Calculated properties

## amorphous InGaZnO4 (cooled at 270 K/ps), O atom (bonded to 1 In, 1 Ga and 1 Zn at 1.88 to 2.13 Å), defect-free, quenched sample 8
r2SCAN results
remark: such values missed their lab check; a learned potential made the glass
NQCC C_Q for ¹⁷O: 4.46 MHz
quadrupolar asymmetry parameter ηQ: 0.64